Computed values

Q: What does Stillinger-Weber (force field) give for ordered Cd0.75Zn0.25S [P-43m]?
A: The volume per atom is 23.5 Å^3/atom.

Q: What does PET-OMat-S (machine-learned potential) give for PdCo2MnNi4 [P-4m2]?
A: The volume per atom is 11.6 Å^3/atom.